- SrTcO3 in Imma, #74, neutral oxygen vacancy (V(O)) (4-fold site), 30-atom cell: r²SCAN DOS within ~0.4 eV of EF 0.535 states/eV per atom
- tantalum disulphide in P4_2/mnm, #136: r²SCAN unit-cell parameter a 6.003 Å, cell parameter along the c axis 3.355 Å, calculated density 6.732 g/cm^3, mean distance to the closest neighbouring atom 2.417 Å, average distance between Ta and its 6 nearest neighbours 2.446 Å; vs measured: TaS2 (hexagonal, P63/mmc): density 6.86 g/cm³
- AgBi3O4Br2(110) slab in Amm2, #38, 3.9 Å film: GGA-PBEsol mean distance to the closest neighbouring atom 2.193 Å, distance between the top and bottom atomic planes of the slab 2.669 Å, shortest interatomic distance 2.040 Å
- MgCuAs(11-20) slab in P3m1, #156, 6.2 Å film: LDA E_vac − E_CBM 4.78 eV
- Y2RhGa3 in P63/mmc: GGA-PBEsol E_f -0.78 eV atom⁻¹
- BiAs3Se3O4 in Amm2, #38: GGA-PBEsol average volume per atom 16.5 A^3/atom
- AuCu4Sn in F-43m: r2SCAN-L DOS within ~0.4 eV of EF 0.373 states/eV per atom
- Fe13Ge3 in Pm-3m, #221, silver dopant on an iron site (Ag(Fe)) (site 2 of 4), 1 in 26: GGA-PBEsol DOS within ~0.4 eV of EF 0.954 states/eV per atom, spin polarisation near the Fermi level -7.85 %, total spin moment ms of the cell 47.11 μB, highest spin magnetic moment among all atomic sites 2.526 μB
- KHSe3 in P-1, #2: HSE (remark: doubtful: it includes the strain energy of another functional's geometry) E_f -0.40 eV atom⁻¹
- Na6CrFeSi2C2O14 in Pm, #6: HSE (remark: not the ground state) calculated bandgap 3.35 eV
- WFePd6 in P4/mmm, #123, copper dopant on an iron site (Cu(Fe)), 1 in 4: r²SCAN energy of substitution -0.58 eV
- InNbO4 in P2/c: PBEsol0 calculated width of the largest electronic gap close to EF 5.507 eV, calculated E_gap (HOMO-LUMO) 5.507 eV